amorphous gallium zinc oxide with an atomic Ga:Zn ratio of 1:2, O atom (neighbours Zn at 1.91 Å (which has 4 O), Zn at 1.94 Å (4 O), Zn at 1.96 Å (4 O), Ga at 2.05 Å (4 O)), defect-free, melt-quenched sample 7
functional: LAK ΔSCF on r2SCAN geometries
remark: not checked against measurements; a learned potential made the glass
ΔBE(O 1s) relative to the O mean in the defect-free film: 0.32 eV

clean Mo(110), surface Mo atom (bonded to 10 Mo, and to C of the adsorbate; level with the adsorbate-free surface's top heavy atom) beside intact adsorbed Hf(NEt2)4, adsorption density 0.65 nm⁻²
functional: r2SCAN on r2SCAN+rVV10 geometries
net Bader charge of the molybdenum atom in the ground state: 0.05 e
QTAIM charge of Mo in the presence of the core hole, including the hole's charge: -0.39 e

Si0.5Ge0.5(100)-2×1:H (one per dimer atom) + O (1.6 per nm²), recoil ejection of SiH from the surface, outward-normal kick to the whole SiH group, 2 Si-Ge and 1 Si-O bonds to the surface, Si 1.36 Å below the highest atom, 1.22 nm² cell, 0 K
functional: r2SCAN molecular dynamics
remark: not checked against measurements
estimated residual outward kinetic energy of SiH after escape, for a recoil energy of 11.69 eV: 0.67 eV

reaction [Co(NO3)(H2O)5]²⁺ + NO3⁻ ⇌ [Co(NO3)2(H2O)4]⁺ + H2O in aqueous solution, ligand, in any protonation state: nitrate
functional: DLPNO-CCSD(T)/CBS//B3LYP-D4 plus ωB97M-V/SMD solvation with no outer waters
remark: the same calculation in ωB97M-V/SMD missed its lab check; the method's mean absolute error on like measurements is 9.5 log units
log stability constant (log₁₀ K) at 25 °C: 4.3

Zn4SeS3 (P-43m), carbon at the zinc position (C_Zn), ordered alloy, at the chemical-potential limit that minimizes the defect formation energy, μ_C = 0 eV and μ_Zn = -1.7 eV referenced to the elements
functional: r2SCAN with HSE06 band edges
remark: an unsure finite-size correction; not checked against measurements
defect formation energy at the valence band maximum (q = -3): 12.30 eV

amorphous indium zinc oxide with an atomic In:Zn ratio of 1:1, O atom (bonded to 3 In; to 4 In without the defect; 3.93 Å from the defect) at interstitial H (charge -1; as H on metal; nearest metals In at 1.9 Å, In at 2.0 Å, In at 2.6 Å, In at 3.2 Å and In at 3.5 Å)
functional: r2SCAN
remark: not checked against measurements; a learned potential made the glass; usually not the lowest form at this charge; without the cell's charged background, about 0.2 eV higher per unit of positive charge; with the core hole its sign may differ
O 1s binding energy shift without final-state effects, relative to the O average in the defect-free film: -0.60 eV
initial-state contribution to the O 1s binding energy shift, referenced to the same atom with no defect present: -0.17 eV

Mn substituting for Ru at the RuAl(110)/Si-terminated 3C-SiC(111) coincidence interface, most compressed Ru site substituted (one solute per 1.64 nm²), 13:20 commensurate cells, misorientation 16.1°, SiC strains 0.8% and -1.3%
functional: r2SCAN
remark: not checked against measurements; an idealized interface, with no sites tried inside the SiC
bulk-to-segregation-site energy difference for the solute, substitutional in bulk RuAl as reference (negative = exothermic segregation): 0.22 eV

the transition state of the gas-phase protolysis WH(CH3)5 + H2 → WH2(CH3)4 + CH4, singlet path
functional: ωB97X-D3(BJ)
r(H–C) for the bond being formed: 1.56 Å
Mayer bond order of the forming H-C bond: 0.24

amorphous In-Ga-Zn oxide (In:Ga:Zn = 1:3:6), Zn atom (bonded to 4 O; to 5 O without the defect; 3.65 Å from the defect) at interstitial H (charge -1; as a hydroxyl; nearest metals Zn at 2.5 Å, Zn at 2.6 Å, In at 2.7 Å, In at 2.8 Å and In at 3.1 Å)
functional: HSE06 on r2SCAN geometries
remark: such values missed their lab check; a learned potential made the glass; metals trap two of the electrons, and in HSE06 such forms are almost never as stable as charge +1
C_Q(⁶⁷Zn): 25.8 MHz

bare C54-phase TiSi2(001), surface Ti atom (bonded to H and 8 Si, and to C of the adsorbate; level with the adsorbate-free surface's top heavy atom; one of 2 alike) beside intact adsorbed Ta(NMe2)5, adsorption density 0.64 nm⁻²
functional: RPBE ΔSCF on r2SCAN+rVV10 geometries
remark: its lab check passed, but had no case like this; the thin slab distorts; the surface is metastable, as it has a lower form; its calibration, in a metal, may not carry over; at best metastable, as a reacted form is lower
Ti 2p3/2 binding energy (referenced to the Fermi level, calibrated to one measured line): 453.82 eV

divanadium nitride (P-31m), Rh solute, chemical potentials bounded by the elemental phases or spontaneous vacancy formation, competing compounds not considered
functional: r2SCAN
remark: not checked against measurements
equilibrium interstitial diffusion activation energy Q in the V-rich limit, measured from its lowest-energy site: 4.16 eV
equilibrium interstitial diffusion activation energy Q in the N-rich limit, measured from its lowest-energy site: 5.80 eV

amorphous oxide with a metal composition of In:Ga:Zn = 1:2:1, Zn atom (bonded to 4 O; 3.65 Å from the defect) at an O vacancy (charge +2; the missing O was bonded to 2 Ga and 1 Zn; nearest metals Zn at 2.1 Å, Ga at 2.3 Å, Ga at 2.9 Å, Ga at 3.0 Å and Zn at 3.7 Å)
functional: LAK on r2SCAN geometries
remark: such values missed their lab check; a learned potential made the glass
C_Q(⁶⁷Zn): -23.3 MHz